Computed values

Task: estimate the hybrid DFT (HSE06) result for a (010)-oriented orthorhombic TaGaO4 surface [Pbcn] (5.8 Å thick film).
Answer: calculated direct band gap 5.455 eV

Task: estimate the HISS result for a (010)-oriented orthorhombic ordered Mg0.5Zn0.5Te surface [Pna2_1] (4.4 Å thick film).
Answer: electron affinity (EA) 2.64 eV

Task: estimate the DFT (r2SCAN) result for a (11-20)-oriented rhombohedral In5N3As2 surface [R-3m] (3.5 Å thick film).
Answer: calculated direct band gap 0.821 eV

Task: estimate the hybrid DFT (HSE06) result for the (110) surface of Sr2PtH6 [Cmce] (7.7 Å film).
Answer: E_surf 0.58 J/m^2

Q: What does DFT (PBEsol) give for tetragonal NiZnYGe2 [I-4m2]?
A: The lowest optical phonon frequency at Γ (imaginary shown as negative) is 56.00 cm-1.

Q: What does DFT (r2SCAN) give for a neutral Sr interstitial in tetragonal In7MgSr2 [P-4m2] (40-atom supercell)?
A: The electronic density of states near the Fermi level (within about 0.4 eV) is 0.308 states/eV per atom.

Q: What does HSE12s give for a (10-10)-oriented trigonal Sn6PdBa2 surface [P-3m1] (5.9 Å thick film) (remark: doubtful: it includes the strain energy of another functional's geometry)?
A: The E_surf is 0.38 J/m^2.

Q: What does SevenNet-l3i5 (machine-learned potential) give for monoclinic Al3GaN3P [Pm]?
A: The average volume per atom is 12.8 Å³/atom.

Q: What does BEEF-vdW give for a Bi dopant on a Sn site in hexagonal ordered BaZnGe0.5Sn0.5 [P-6m2] (1 out of 4)?
A: The electronic density of states near the Fermi level (within about 0.4 eV) is 0.417 states/eV per atom.

Task: estimate the DFT (PBEsol) result for IrCuZn6 [Pmm2].
Answer: electronic density of states near the Fermi level (within about 0.4 eV) 0.295 states/eV per atom

Task: estimate the DFT (r2SCAN) result for a (001)-oriented scheelite-type LuPO4 surface (5.5 Å thick film).
Answer: IP 7.58 eV

Task: estimate the DFT (PBEsol) result for ScCoNiGe2 [I-4m2].
Answer: electronic density of states near the Fermi level (within about 0.2 eV) 0.701 states/eV per atom, spin polarization near the Fermi level 17.82 %, modulus of rigidity (Hill average) 55.76 GPa, VRH-averaged elastic modulus E 147.5 GPa, C11 185.9 GPa and C12 89.40 GPa

Q: What does DFT (LDA) give for a Ga dopant on a Ti site in hexagonal Ti3Se4 [P6_3/m] (doped with 16.7% gallium)?
A: The electronic density of states near the Fermi level (within about 0.4 eV) is 0.663 states/eV per atom.

Q: What does AM05 give for the (100) surface of LaTiO3 [C2/m] (13.1 Å film) (remark: doubtful)?
A: The E_vac − EF is 1.54 eV.

Q: What does DFT (PBEsol) give for the (10-10) surface of HfZr2C3 [P-3m1] (8.5 Å film)?
A: The E_vac − EF is 3.61 eV.

Q: What does r2SCAN+SOC give for a (11-20)-oriented trigonal ZrHf2C2N surface [P3m1] (8.1 Å thick film) (remark: doubtful: it includes the strain energy of another functional's geometry)?
A: The E_surf is 3.50 J/m^2.